formula & system & method & remark & oxygen-17 quadrupolar coupling C_Q [MHz] & electric-field-gradient (EFG) asymmetry η \\
\hline
InGaZnO$_{4}$ in a low-density amorphous state at 4.75 g/cm³ & O atom (bonded to 2 In and 1 Ga; to 2 In, 1 Ga and 1 Zn without the defect; 2.31 Å from the defect) at an O vacancy (charge +2; the missing O was bonded to 2 In and 1 Ga; nearest metals In at 2.1 Å, In at 2.3 Å, Ga at 2.7 Å, Ga at 3.3 Å and Ga at 3.9 Å) & r²SCAN & such values missed their lab check; a learned potential made the glass & 4.12 & 0.69 \\